Computed values

r²SCAN predicts that a Zn atom (bonded to 4 O at 1.88 to 2.11 Å) in amorphous InGaZnO4 of low density (5.53 g/cm³) (defect-free, quenched sample 5) (remark: such values missed their lab check; a learned potential made the glass) has a ⁶⁷Zn quadrupolar coupling constant C_Q of -28.4 MHz and an asymmetry parameter η of the electric field gradient tensor of 0.58.